Calculated properties

| Compound | Symmetry | Case | Theory | Remark | Result |
|---|---|---|---|---|---|
| Al4NiCo2Ir | Pmmm, orthorhombic | (001) in-plane biaxial strain of -1.5% | r²SCAN | doubtful | strain energy E_s 5.031 meV atom⁻¹; average of the two in-plane principal stresses (tension taken as positive) -4.235 GPa |
| Pb2TiSnO6 | P4mm | +3.6% biaxial strain in the (110) plane, other dimensions held | MACE-MPA-0 (machine-learned potential) | - | strain energy E_s 22.52 meV atom⁻¹; average of the two in-plane principal stresses (tension taken as positive) 6.376 GPa |
| alpha-Li3N | - | ε_[0001] = -0.5%, uniaxial | BLYP | - | strain energy E_s 0.137 meV atom⁻¹; σ (uniaxial, tension positive) -0.706 GPa |
| NbTaC | P3m1, trigonal | (0001) in-plane biaxial strain of -0.75% | PET-MAD-S 1.6 (machine-learned potential) | - | strain energy E_s 2.088 meV atom⁻¹; average of the two in-plane principal stresses (tension taken as positive) -3.232 GPa |
| TiHf2S6 | C2/m, monoclinic | (001) in-plane biaxial strain of -2% | PBE+D3(BJ) | - | strain energy E_s 9.631 meV atom⁻¹; average of the two in-plane principal stresses (tension taken as positive) -3.756 GPa |
| InGa2As2Sb | I-4m2 | +3.6% shear strain between [110] and [001] | r²SCAN | - | strain energy E_s 4.864 meV atom⁻¹; τ_shear 1.618 GPa |
| ordered Sn0.25Ge0.75O2 | P2, monoclinic | ε_[001] = +2%, uniaxial | rigid-ion Morse (force field) | - | strain energy E_s 4.293 meV atom⁻¹; σ (uniaxial, tension positive) 6.854 GPa |
| TiSiGe | C2/m, monoclinic | (001) in-plane biaxial strain of -1.2% | PET-OMat-S (machine-learned potential) | - | strain energy E_s 2.668 meV atom⁻¹; average of the two in-plane principal stresses (tension taken as positive) -2.392 GPa |
| ScGa2AlO6 | R3 | +2.4% shear strain between [11-20] and [1-100] | MACE-MPA-0 (machine-learned potential) | - | strain energy E_s 1.708 meV atom⁻¹; τ_shear 2.256 GPa |
| CrLa2O6 | I-42m, tetragonal | (001) in-plane biaxial strain of -1.5% | PET-OMat-S (machine-learned potential) | - | strain energy E_s 3.011 meV atom⁻¹; average of the two in-plane principal stresses (tension taken as positive) -1.999 GPa |
| GeSi2N4 | Pm, monoclinic | +4.5% shear, axes [010] and [100] | MACE-MPA-0 (machine-learned potential) | - | strain energy E_s 6.191 meV atom⁻¹; τ_shear 3.911 GPa |
| CuPt-ordered InP0.5As0.5 | R3m, rhombohedral | +1% strain along [0001], no Poisson relaxation | r²SCAN | - | strain energy E_s 0.976 meV atom⁻¹; σ (uniaxial, tension positive) 1.164 GPa |